{"compound": "Hf1 Si1 Zn1", "space_group": "I4/mmm", "method": "LDA", "density [g/cm³]": 9.82, "energy above competing phases [meV/atom]": 60, "states at Fermi level [per eV per atom]": 0.35}
{"compound": "Pb1 Se4 Sr3", "space_group": "I4/mmm", "method": "r²SCAN+rVV10", "density [g/cm³]": 5.43, "energy above competing phases [meV/atom]": 1, "cohesive energy [eV/atom]": 4.43}
{"compound": "As2 C2 Ta1 Ti2", "space_group": "P-3m1", "method": "r2SCAN", "density [g/cm³]": 7.83, "energy above competing phases [meV/atom]": 140, "cohesive energy [eV/atom]": 6.16, "states at Fermi level [per eV per atom]": 0.45}
{"compound": "HgTiO3 (mercury titanate)", "space_group": "R-3", "method": "r2SCAN", "density [g/cm³]": 7.96, "energy above competing phases [meV/atom]": 55, "cohesive energy [eV/atom]": 4.84}
{"compound": "U4Hf5P10", "space_group": "C2/m", "method": "r2SCAN", "density [g/cm³]": 9.05, "cohesive energy [eV/atom]": 5.93, "states at Fermi level [per eV per atom]": 0.404}
{"compound": "La2 Ni4 Sc1 Zr1", "space_group": "Pmm2", "method": "r2SCAN", "density [g/cm³]": 6.84, "energy above competing phases [meV/atom]": 57, "cohesive energy [eV/atom]": 4.84, "states at Fermi level [per eV per atom]": 0.66}
{"compound": "Ca15Ge9O32", "space_group": "P1", "method": "r2SCAN", "density [g/cm³]": 3.62, "energy above competing phases [meV/atom]": 29, "cohesive energy [eV/atom]": 5.51}
{"compound": "Ba1 Ce1 Pd2", "space_group": "Pmmn", "method": "r2SCAN", "density [g/cm³]": 7.28, "energy above competing phases [meV/atom]": 15, "cohesive energy [eV/atom]": 4.21, "states at Fermi level [per eV per atom]": 0.78}